Simulation summary

According to r2SCAN, ordered Al0.5Ga0.5AsN2 in I-4 has a spectral reflectance at 589 nm of 31.89 %, an optical constant n at 589 nm of 2.598, a k (589 nm) of 1.520, an optical constant n at 193 nm of 2.067 and a k (193 nm) of 2.019.

At the r2SCAN level, Au3V in Pm-3m (at the lattice parameters of VPt3) shows an average nearest-neighbor distance ⟨dNN⟩ of 2.756 Å and a mean distance d_avg of the 12 nearest atoms from the Au site of 2.756 Å.

At the optPBE-vdW level, ScNaS2 in R-3m (under uniaxial strain of +1.5% in the [11-20] direction) shows a strain-induced change in total energy of 1.330 meV/atom and a uniaxial normal stress (compression negative) of 1.517 GPa.

According to GAM, Lu4NO3 in Pm-3m has a D(E) averaged from about 0.2 eV below to about 0.2 eV above EF of 0.352 states/eV per atom, an isotropic shear modulus μ (Hill approximation) of 66.71 GPa, a Hill-averaged Young's modulus of 169.8 GPa, an elastic tensor component C11 of 229.6 GPa, an elastic tensor component C12 of 71.74 GPa and an elastic tensor component C44 of 59.61 GPa.